DFT results

Compound	Space group	System	Theory	Remark	Result
otherwise H-covered Si(001)-2×1, with its top layer of Ge	-	band of the symmetric Ge-B stretch of BH2 bonded to two Ge (one mode per cell) at the reacting site after the step B2H6(g) → BH3* + BH3(g) (at the two atoms of one dimer (bare Ge and bare Ge)), 2.4 nm² surface cell	GGA-PBEsol	the product may have lower forms	harmonic wavenumber 462 cm-1
Cu2O(100) with a bridging OH density of 5.6 nm⁻², as a model of the native oxide on Cu	-	reaction Hf(NMe2)4 → Hf(NMe2)3* + NMe2* (Hf(NMe2)4 = tetrakis(dimethylamido)hafnium) at a full inhibitor layer of aniline (bound by aniline + OH* → C6H6N* + H2O; 4.2 per nm²), lateral cell area 1.43 nm², under 10 Pa of gas	transition-state theory on HSE06-D3(BJ)//r2SCAN+rVV10	not checked against measurements; from a constrained structure, not a true saddle; the final products' energy is unknown; with estimated vibrations	log10 of the net rate per site in s⁻¹, ignoring competing reactions (150 °C) -68.1; log10 of the net rate per site in s⁻¹, ignoring competing reactions (250 °C) -56.1; log10 of the net rate per site in s⁻¹, ignoring competing reactions (350 °C) -48.0
gas-phase reaction e + Co(O)H → CoO + H⁺ + 2e	-	-	PBE0-D3(BJ)//ωB97X-D3(BJ)	not checked against measurements	thermochemical threshold energy at 0 K 16.10 eV
Si3N4	-	recoiling N atom, β-Si3N4 structure, on a threefold axis, bonded to 3 Si, 182-atom cell at 0 K, kicked along [-0.81 1 -0.19 -0.42], 18° from pointing at a bonded neighbour, on a line that passes 0.6 Å from the Si atom 1.6 Å ahead	r2SCAN molecular dynamics	-	farthest excursion of the struck atom (after a recoil of 11.9 eV) 0.63 Å; farthest excursion of the struck atom (after a recoil of 14.3 eV) 0.72 Å; farthest excursion of the struck atom (after a recoil of 17.2 eV) 0.83 Å; farthest excursion of the struck atom (after a recoil of 20.6 eV) 0.97 Å; farthest excursion of the struck atom (after a recoil of 24.8 eV) 1.25 Å; farthest excursion of the struck atom (after a recoil of 29.7 eV) 2.62 Å
the aqueous reaction HF + SiF3(CH2SiH3) → SiH3(CH3) + SiF4	-	undissociated molecules at 1 mol/L in pure water, no explicit solvent	DLPNO-CCSD(T)/CBS//B3LYP-D4 plus ωB97M-V/SMD solvation	checked against only a few measurements; the continuum hydrates HF too weakly	Gibbs energy of reaction at 25 °C -98.6 kJ/mol
bulk Co	P63/mmc	etch reaction Co(s) + HCOOH(g) → Co(HCOO)(g) + 0.5 H2(g)	r2SCAN+rVV10	-	overall reaction energy per atom removed 3.60 eV
Zn-Hf co-doped wurtzite AlN with 16.7% Zn and 16.7% Hf on the cation sites	-	(0001) film, -2% epitaxial strain, one Al32Zn8Hf8N48 SQS supercell	r2SCAN+rVV10	-	effective coordination number of N 3.8; mean bond length of N 1.919 Å
amorphous In-Ga-Zn oxide (In:Ga:Zn = 4:2:3)	-	O atom (neighbours Zn at 2.06 Å (which has 4 O), In at 2.14 Å (6 O), In at 2.15 Å (6 O), In at 2.20 Å (5 O)), defect-free, quenched sample 1, 1 eV broadening, energy scale calibrated to ZnO's measured peak	LAK with a full core hole on r2SCAN geometries	such values missed their lab check; a learned potential made the glass	peak energy of the O K-edge absorption (5th of 5 peaks) 544.4 eV